## CaF2-type platinum dialuminide, Au dopant on an Al site (Au_Al), 1 of 16 replaced
DFT (r2SCAN) results
density of states within about 0.4 eV of the Fermi energy: 0.374 states/eV per atom

## (110) monoclinic MgAg8In2 surface (space group C2/m, monoclinic), 8.1 Å thick film
MS-PBEl results
work function: 3.97 eV

## (100) monoclinic VIr8Ni2 surface (space group C2/m, monoclinic), 19.5 Å thick film
DFT-PBEsol results
calculated band-gap energy: 0.00 eV

## CaLa2Zn3 (space group P4/mmm), neutral Zn-on-La antisite, 24-atom cell
DFT (r2SCAN) results
average outward displacement of the defect's nearest neighbors: -0.497 angstrom
largest atomic shift in the host crystal: 0.646 angstrom

## tetragonal Ti6Ga2N (space group P4/mmm, tetragonal), Hg dopant on a Ga site (Hg_Ga), 1 of 8 replaced
DFT-PBEsol results
substitutional energy: 0.48 eV

## MgAu6 (space group P4/mmm), neutral Au vacancy (8-fold site), 28-atom cell
hybrid DFT (HSE06) results
density of states within about 0.4 eV of the Fermi energy: 0.234 states/eV per atom

## BaPd5 (space group P6/mmm), La substituting for Ba, 1 in 6
DFT (r2SCAN) results
substitutional energy: -1.42 eV

## Sc3As2S (space group P-3m1), (10-10) surface, 6.5 Å film
optPBE-vdW results
density of states within about 0.2 eV of the Fermi energy: 0.994 states/eV per atom

## rock-salt YN (space group Fm-3m), Ru substituting for Y, 1 in 16
r2SCAN+D3(BJ) results
total spin moment per cell: 1 μ_B
largest single-site spin moment (m_max): 0.612 μ_B

## tetragonal AgAlSiTe4 (space group I-4, tetragonal), neutral Li interstitial (Li_i), vs. pure elements, 35 atoms/cell
DFT-PBEsol results
E_f: -0.18 eV

## cubic Nb (columbium) (space group Im-3m, cubic), substitutional Pd impurity (Pd_Nb), 1 of 32 replaced
hybrid DFT (HSE06) results
remark: doubtful: it includes the strain energy of another functional's geometry
substitutional energy: -0.91 eV

## Mg3Au4Zn (space group P4/mmm), (110) surface, 11.5 Å film
vdW-DF2 results
remark: doubtful: it includes the strain energy of another functional's geometry
surface energy γ: 0.47 J m-2

## (10-11) trigonal ZnBi2O6 surface (space group P-31m, trigonal), 9.7 Å thick film
optPBE-vdW results
electron affinity χ: 7.20 eV

## (100) tetragonal RuNiCuAl2 surface (space group I4mm, tetragonal), 8.9 Å thick film
hybrid DFT (HSE06) results
remark: doubtful: it includes the strain energy of another functional's geometry
surface energy γ: 2.38 J m-2

## monoclinic WSSe (space group Pm, monoclinic), atomically thin sheet, 4L
DFT (LDA) results
reciprocal of the direction-averaged inverse hole effective mass: 0.838 m_e

## chalcopyrite copper indium ditelluride, Ni dopant on a Cu site (Ni_Cu), 1 of 10 replaced
PBEsol+DMFT results
largest paramagnetic-state d-shell local moment at long times: 0.899 μ_B
largest instantaneous d-electron local moment: 1.042 μ_B

## tetragonal NbPd8 (space group I4/mmm, tetragonal)
PET-OMAD-S (machine-learned potential) results
G_Hill: 69.88 GPa
VRH-averaged elastic modulus E: 187.5 GPa
C11: 312.9 GPa
C12: 113.6 GPa
C13: 167.6 GPa
C33: 255.6 GPa

## monoclinic Sc2Te3 (scandium sesquitelluride) (space group P2_1/m, monoclinic), (010) slab, 10.1 Å thick film
hybrid DFT (HSE06) results
electron affinity χ: 4.25 eV

## triclinic AgZnPS3O (space group P1, triclinic)
hybrid DFT (HSE06) results
calculated band-gap energy: 3.39 eV

## orthorhombic B2AsP (space group Pmc2_1, orthorhombic)
Hartree-Fock results
remark: doubtful: it includes the strain energy of another functional's geometry
mixing enthalpy with respect to P63mc BP and P63mc BAs: 10.46 meV per atom

## PtPdTe3Se, neutral Se-site vacancy (V_Se) in a sheet, 24 atoms/cell
HISS+SOC results
remark: doubtful
work function: 5.80 eV

## IrSiTe (space group P21/c)
hybrid DFT (HSE06) results
unit cell dimension a: 6.310 angstrom
unit-cell parameter b: 6.259 angstrom
c: 6.332 angstrom
mass density: 10.10 g/cm^3
mean NN distance: 2.454 angstrom
β (conventional cell): 113.8 °

## ordered Hf0.5Zr0.5Zn2, film with its surfaces parallel to the (100) planes, film thickness ca. 8 Å, Miller–Bravais indices {11-20} in the hexagonal parent, Hg substitution at the outermost Zn positions
hybrid DFT (HSE06) results
calculated band-gap energy: 0.00 eV

## HfSnS3Se (space group Imm2), (110) surface, 15.6 Å film
TASK results
electron affinity χ: 5.04 eV

## (10-11) rhombohedral Ta5Ni8 surface (space group R-3m, rhombohedral), 4.1 Å thick film
MACE-MPA-0 (machine-learned potential) results
surface energy γ: 2.33 J m-2

## trigonal Ta3NbTi2C6 (space group P3m1, trigonal), Sc dopant on a Ti site (Sc_Ti) (site 1 of 2), 1 of 8 replaced
DFT (r2SCAN) results
density of states within about 0.4 eV of the Fermi energy: 0.300 states/eV per atom

## triclinic Hf2PSeS (space group P1, triclinic)
PET-OMat-S (machine-learned potential) results
remark: doubtful: it includes the strain energy of another functional's geometry
formation enthalpy: -1.39 eV atom⁻¹

## La3In2Ga2 (space group C2/m), (010) surface, 10.4 Å film
PET-OMat-S (machine-learned potential) results
surface energy γ: 0.80 J m-2

## (010) orthorhombic Au3Sb2 surface (space group Pbam, orthorhombic), 16.8 Å thick film
hybrid DFT (HSE06) results
work function: 4.65 eV

## CdSbI (space group P21/m)
SevenNet-l3i5+D3(BJ) (machine-learned potential) results
remark: doubtful: it relaxed to a cell whose proportions differ from the given one's by over 8%
formation enthalpy: -0.37 eV atom⁻¹

## monoclinic SnC (tin monocarbide) (space group C2/m, monoclinic)
SG4 results
calculated band-gap energy: 0.00 eV

## Sr3GeSe4 (space group Pmn21), neutral O interstitial, 32-atom cell
TM results
calculated widest gap in the density of states around EF: 1.729 eV
calculated energy gap between occupied and unoccupied states: 1.729 eV